DFT results

| Formula | Symmetry | Case | Theory | Remark | net magnetization [Bohr magnetons per atom] |
|---|---|---|---|---|---|
| cobalt scandium oxide (Co2ScO6) | P-31m, no. 162 | on the lattice of Co2BiO6 | r2SCAN-L | - | 0.3 |
| FePd2Ni5 intermetallic | I4/mmm, no. 139 | at 1.5 GPa | r2SCAN | - | 0.9 |
| lithium chromium selenide (LiCrSe2) | R-3m, no. 166 | - | OFR2 | - | 0.8 |
| iron boride (Fe3B) | Pnma, no. 62 | - | EV93 | - | 1.5 |
| FeCoPd6 intermetallic | P4/mmm, no. 123 | -0.75% biaxial strain in the (001) plane | MS-B86bl | - | 0.9 |
| MoRuIrO6 | P-3m1 | P-3m1 order with 0% unlike pairs | PBEsol | - | 0.2 |
| Co3Zn4 intermetallic | R-3m, no. 166 | on the lattice of Ir3Zn4 | r2SCAN+rVV10 | doubtful: a control may not isolate what it is meant to, or may not be quite as described | 0.7 |
| K2NiF4-type Rb2NiF4 | - | spins up-up-down | PBEsol | - | 0.1 |
| Ru4Co2PdNi intermetallic | Amm2, no. 38 | - | r2SCAN+rVV10 | - | 0.7 |
| zirconium chromium nitride (Zr5CrN6) | C2/m, no. 12 | - | HSE06 | not the ground state | 0.2 |
| cesium chromium selenide (CsCrSe2) | R-3m, no. 166 | - | PBEsol+SOC | - | 0.8 |
| SrRuTeO6 | P312, no. 149 | - | SCAN0 | - | 0.2 |